Calculated properties

Compound, Space group, Case, Functional, Remark, Atomic volume [A^3/atom]
Co1 Ir1, P63/mmc, +3.6% biaxial strain in the (0001) plane, PBE, not the ground state, 14
Al4 Sr1, I4/mmm, -, revPBE+D3(BJ), -, 21